Computed values

When *RuI3 → *RuI2 + *I over Ru(0001) is calculated with harmonic transition-state theory on optB88-vdW//rev-vdW-DF2 (remark: the same calculation in rev-vdW-DF2 missed its lab check on barriers), the log10 of the forward rate constant in s⁻¹ (200 °C) is 11.3, the log10 of the forward rate constant in s⁻¹ (300 °C) is 11.5, the log10 of the forward rate constant in s⁻¹ (400 °C) is 11.6 and the log10 of the backward rate constant in s⁻¹ (300 °C, per site at unit coverages) is 9.0.
We ran harmonic transition-state theory on rev-vdW-DF2 on the reaction Cu(cod)* → Cu* + cod* on Cu(111) (cod: 1,5-cyclooctadiene) (remark: this method missed its lab check on barriers) and found that its log10 of the forward rate constant in s⁻¹ (200 °C) is 3.9, its log10 of the forward rate constant in s⁻¹ (300 °C) is 5.5, its log10 of the forward rate constant in s⁻¹ (400 °C) is 6.7 and its log10 of the backward rate constant in s⁻¹ (300 °C, per site at unit coverages) is 12.0.
We ran harmonic transition-state theory on rev-vdW-DF2 on the reaction of adsorbed Al(CH3)2 with adsorbed TiBr4 to give adsorbed Al(CH3)2Br and adsorbed TiBr3 on Al-terminated γ-TiAl(110) (remark: this method missed its lab check on barriers; a lower minimum lies just before the saddle) and found that its log10 of the forward rate constant in s⁻¹ (200 °C, per site at unit coverages) is 11.5, its log10 of the forward rate constant in s⁻¹ (300 °C, per site at unit coverages) is 11.6 and its log10 of the forward rate constant in s⁻¹ (400 °C, per site at unit coverages) is 11.7.
We ran harmonic transition-state theory on optB88-vdW//rev-vdW-DF2 on *CHC → *C2 + *H over Mo(111) (remark: the same calculation in rev-vdW-DF2 missed its lab check on barriers) and found that its log10 of the forward rate constant in s⁻¹ (200 °C) is 9.1, its log10 of the forward rate constant in s⁻¹ (300 °C) is 9.8, its log10 of the forward rate constant in s⁻¹ (400 °C) is 10.3 and its log10 of the backward rate constant in s⁻¹ (300 °C, per site at unit coverages) is 5.9.
We ran harmonic transition-state theory on optB88-vdW//rev-vdW-DF2 on *CH3CH2CHC → *CH3CHCHC + *H over Ir(211) (remark: the same calculation in rev-vdW-DF2 missed its lab check on barriers) and found that its log10 of the forward rate constant in s⁻¹ (200 °C) is 6.9, its log10 of the forward rate constant in s⁻¹ (300 °C) is 7.9, its log10 of the forward rate constant in s⁻¹ (400 °C) is 8.7 and its log10 of the backward rate constant in s⁻¹ (300 °C, per site at unit coverages) is 3.1.
We ran harmonic transition-state theory on r2SCAN+rVV10//rev-vdW-DF2 on *SiCl2OCH(CH2N(CH3)2)(CH3) → *SiClOCH(CH2N(CH3)2)(CH3) + *Cl on δ-Ni2Si(100) (Ni-term., b < a < c) (remark: the same calculation in rev-vdW-DF2 missed its lab check on barriers) and found that its log10 of the forward rate constant in s⁻¹ (200 °C) is 9.8, its log10 of the forward rate constant in s⁻¹ (300 °C) is 10.3, its log10 of the forward rate constant in s⁻¹ (400 °C) is 10.6 and its log10 of the backward rate constant in s⁻¹ (300 °C, per site at unit coverages) is 8.9.
When NbI_ads → Nb_ads + I_ads on NbSi2(10-12), Si-terminated is calculated with harmonic transition-state theory on rev-vdW-DF2 (remark: this method missed its lab check on barriers), the log10 of the forward rate constant in s⁻¹ (200 °C) is 4.1, the log10 of the forward rate constant in s⁻¹ (300 °C) is 5.5 and the log10 of the forward rate constant in s⁻¹ (400 °C) is 6.5.
When PH_ads → H_ads + P_ads on RhAl(110), Al/Rh-terminated is calculated with harmonic transition-state theory on RPBE//rev-vdW-DF2, the log10 of the forward rate constant in s⁻¹ (200 °C) is 10.6, the log10 of the forward rate constant in s⁻¹ (300 °C) is 11.1, the log10 of the forward rate constant in s⁻¹ (400 °C) is 11.5 and the log10 of the backward rate constant in s⁻¹ (300 °C, per site at unit coverages) is 9.6.
We ran harmonic transition-state theory on optB88-vdW//rev-vdW-DF2 on CHCCHCHC(a) → CCHCHC(a) + CH(a), θ-CuAl2(001), Al termination (remark: the same calculation in rev-vdW-DF2 missed its lab check on barriers; the surface itself rearranges) and found that its log10 of the forward rate constant in s⁻¹ (200 °C) is -2.9, its log10 of the forward rate constant in s⁻¹ (300 °C) is -0.1, its log10 of the forward rate constant in s⁻¹ (400 °C) is 1.9 and its log10 of the backward rate constant in s⁻¹ (300 °C, per site at unit coverages) is 2.2.
When the reaction SiH2F2* → SiH2F* + F* on Mo/Si-terminated tetragonal MoSi2(110) is calculated with harmonic transition-state theory on RPBE//rev-vdW-DF2 (remark: it probably has a faster way to split), the log10 of the forward rate constant in s⁻¹ (200 °C) is 4.1, the log10 of the forward rate constant in s⁻¹ (300 °C) is 5.7, the log10 of the forward rate constant in s⁻¹ (400 °C) is 6.8, the log10 of the backward rate constant in s⁻¹ (300 °C, per site at unit coverages) is 8.9 and the log10 of the reaction probability per collision from the gas (300 °C) is -5.9.
When the reaction TaCp2* → Ta(Cp)* + (Cp)* on Si-terminated TaSi2(10-12) is calculated with harmonic transition-state theory on optB88-vdW//rev-vdW-DF2 (remark: the same calculation in rev-vdW-DF2 missed its lab check on barriers; the surface itself rearranges; the barrier may be far too high, as the path may not begin at the reactant's lowest pose), the log10 of the forward rate constant in s⁻¹ (200 °C) is 8.5, the log10 of the forward rate constant in s⁻¹ (300 °C) is 9.3, the log10 of the forward rate constant in s⁻¹ (400 °C) is 9.8 and the log10 of the backward rate constant in s⁻¹ (300 °C, per site at unit coverages) is -0.1.
We ran harmonic transition-state theory on r2SCAN+rVV10//rev-vdW-DF2 on surface decomposition of H2O* to OH* + H* on the Si termination of NiSi2(111) (remark: the same calculation in rev-vdW-DF2 missed its lab check on barriers) and found that its log10 of the forward rate constant in s⁻¹ (200 °C) is 8.6, its log10 of the forward rate constant in s⁻¹ (300 °C) is 9.2, its log10 of the forward rate constant in s⁻¹ (400 °C) is 9.6, its log10 of the backward rate constant in s⁻¹ (300 °C, per site at unit coverages) is -3.0 and its log10 of the reaction probability per collision from the gas (300 °C) is -3.1.